Calculations on ordered Cs₀.₂₅K₀.₇₅H (space group I4/mmm, #139) with HISS yield a computed bandgap of 3.95 eV. Calculations on ordered Ba₀.₂₅Sr₀.₇₅HP (space group Imm2, #44) with rev-vdW-DF2 yield an electron effective mass of 0.53 m0.